Calculated properties

According to r2SCAN, Al2NP (No. 164) has a volume of 11.6 Å³/atom.